Calculated properties

With HSE06 on r²SCAN+rVV10 geometries, we obtain for the polar o-phase of Hf0.5Zr0.5O2 (Pca2₁) (coherent with the (111) plane of the polar phase at 0% biaxial strain, in its own most stable orientation, one SQS supercell (Hf16Zr16O64)) (remark: not checked against measurements) a highest occupied energy level vs. that of the ferroelectric Pca2_1 film, aligned on the anions of 0.00 eV and a ΔE_CBM vs polar Pca21 film (anion alignment) of 0.00 eV.
Calculations on the gas-phase reaction [SnMe2]2 → 2 SnMe2 with a collision-limit estimate on CCSD(T)//PBE0-D3(BJ) (remark: not checked against measurements) yield a maximum possible log10 k∞ at 200 °C, k∞ in s⁻¹ of 4.6, a maximum possible log10 k∞ at 300 °C, k∞ in s⁻¹ of 6.9 and a maximum possible log10 k∞ at 400 °C, k∞ in s⁻¹ of 8.6.
Calculations on an In atom (bonded to 5 O; 3.68 Å from the defect) at interstitial H (charge +1; as a hydroxyl; nearest metals In at 2.7 Å, In at 2.8 Å, In at 3.1 Å, In at 3.2 Å and In at 3.2 Å) in glassy In2O3 with LAK on r²SCAN geometries (remark: such values missed their lab check, which had only other elements; a learned potential made the glass; includes a lasting rearrangement of the glass) yield a QCC C_Q for In-115 of -196 MHz.
Calculations on orthorhombic Pd5Al3 in #55 (structure optimized with r2SCAN, axes chosen so that b > a > c) with r²SCAN+SOC yield a G/A (ballistic) across (111) of 0.434 ×10¹⁵ S/m².
With r²SCAN, we obtain for a Zn atom (with a share of the trapped electrons; neighbours O at 1.88, 1.92, 1.98 and 2.06 Å; nearest metal In at 2.99 Å; 2.23 Å from the defect) at an O vacancy (charge 0; the missing O was bonded to 3 In and 1 Zn; nearest metals In at 1.7 Å, In at 1.9 Å, Zn at 2.2 Å, In at 2.7 Å and In at 3.5 Å) in amorphous In-Ga-Zn oxide (In:Ga:Zn = 5:1:3) (remark: not checked against measurements; a learned potential made the glass; with the core hole its sign may differ) an initial-state Zn 1s core-level shift (CLS) from the mean Zn binding energy in the defect-free film of 0.22 eV and an initial-state Zn 1s core-level shift (CLS) from the same atom's binding energy in the pristine structure of 0.33 eV.
With r²SCAN+rVV10, we obtain for the etch step (*O)2SiF2 + CH3F(g) → (*O)SiF3 + *OCH3 (CH3F breaking the Si-O back bond) on α-quartz SiO2(0001) with 9.7 geminal silanols per nm² (1.44 nm² cell) (remark: this method missed its lab check on barriers) an energy barrier from the adsorbed reactants to the transition state of 3.14 eV, an energy of the transition state with respect to the infinitely separated reactants of 2.70 eV and a ΔE‡_rev (from an intermediate) of 1.41 eV.
Calculations on the etch step *MoF4 + *F → MoF5(g) (the Mo is an adatom, and takes F from the terrace) on F-covered Mo(110) (0.9 F atoms per nm² on the terrace) (1.12 nm² supercell) with rev-vdW-DF2//r²SCAN+rVV10 (remark: not checked against measurements) yield an energy barrier of 0.97 eV and an energy barrier of the back reaction from the adsorbed products of 0.03 eV.
Calculations on gaseous CH3CF2 (name: 1,1-difluoroethyl radical) with r²SCAN-D4//ωB97X-D3(BJ) (remark: this method's mean absolute error is over its lab check's limit) yield an electron affinity (adiabatic) of 0.48 eV.
Calculations on an O atom (bonded to 1 In and 2 Ga at 1.82 to 2.09 Å) in In-Ga-Zn oxide (amorphous, 1:3:2 metal atomic ratio) (defect-free, melt-quenched sample 2) with LAK on r²SCAN geometries (remark: such values missed their lab check; a learned potential made the glass) yield a ¹⁷O QCC (C_Q) of 4.05 MHz.
With PBE0-D3(BJ), we obtain for the gas-phase reaction Al(tBu)Cl2 → AlCl2 + tBu a d_reactant(Al-C), leaving ligand of 1.959 Å, a total Wiberg-Mayer bond order to the dissociating ligand of 0.77, a relaxed bond stiffness (inverse compliance) of the bond being cleaved of 215 N/m, a q_Bader(LG), reactant (LG = leaving group) of -0.68 e and an electronic dissociation energy to frozen fragments of 321 kJ/mol.
Calculations on the elementary step CH2CO* + * → CH2C* + O* on Ni(111) with r²SCAN+rVV10//rev-vdW-DF2 (remark: the same calculation in rev-vdW-DF2 missed its lab check) yield an Ea from the adsorbed reactant of 1.07 eV and an Ea,app (from the gas-phase reactant) of -0.58 eV.
Calculations on HfS2 on H-MoTe2 (antiparallel heterobilayer, AbA AcB stacking) (bottom-up stacking notation, uppercase anions, strained into a commensurate 1×1 cell) with HSE06-D3(BJ) on r²SCAN+rVV10 geometries (remark: not checked against measurements) yield an electrostatic potential difference (vacuum above minus vacuum below) of -110.2 mV.
With RPBE, we obtain for cubic Cu in #225 (sheared along [110] on (001), cell otherwise free to relax) a Cauchy shear stress at 1.4% shear strain of 0.99 GPa, a Cauchy shear stress at 3.5% shear strain of 2.43 GPa, a Cauchy shear stress at 7% shear strain of 4.57 GPa, a Cauchy shear stress at 10.5% shear strain of 6.18 GPa and a Cauchy shear stress at 14% shear strain of 7.25 GPa.
With PBE0-D3(BJ)/SMD//B3LYP-D4, we obtain for the aqueous cleavage of the Si-O bond of Si(CH3)3-OSi(OH)3 (a cluster model of a silylated oxide or low-k film) by acetic acid (plus 3 explicit H2O, etchant conc. 1 M, proceeding associatively) (remark: this method missed its lab check; the change with temperature is unreliable) a per-bond log10 TST rate (rate in s⁻¹) for 1 M etchant at T = 80 °C of -6.8.
Calculations on an O atom (of a hydroxyl; neighbours Ga at 1.91 Å (which has 4 O), Zn at 2.00 Å (4 O); H at 0.968 Å; 0.97 Å from the defect) at interstitial H (charge +1; as a hydroxyl; nearest metals Ga at 2.4 Å, Zn at 2.5 Å, Ga at 3.2 Å, In at 3.3 Å and In at 3.6 Å) in In-Ga-Zn oxide (amorphous, 1:1:2 metal atomic ratio) (1 eV line broadening, absolute energy scale set by the measured peak of ZnO) with LAK with a full core hole on r²SCAN geometries (remark: such values missed their lab check; a learned potential made the glass) yield a leading-edge position of the O K-edge XAS at σ_abs = 0.25 Mb of 533.58 eV, a centroid energy of the O K-edge absorption spectrum between 528 and 548 eV of 539.10 eV and an O K-edge absorption peak energy (single peak) of 536.1 eV.
With r²SCAN, we obtain for an O atom (bonded to 1 In, 2 Ga and 1 Zn; 3.18 Å from the defect) at interstitial H (charge +1; as a hydroxyl; nearest metals Zn at 2.3 Å, In at 2.7 Å, In at 2.7 Å, In at 2.8 Å and Zn at 3.0 Å) in non-crystalline InGaZnO4 formed by cooling at 3 kelvin per picosecond (remark: not checked against measurements; a learned potential made the glass; without the cell's charged background, about 0.2 eV higher per unit of positive charge; with the core hole its sign may differ) an initial-state O 1s core-level shift (CLS) from the mean O binding energy in the defect-free film of 0.14 eV and an initial-state O 1s core-level shift (CLS) from the same atom's binding energy in the pristine structure of -0.01 eV.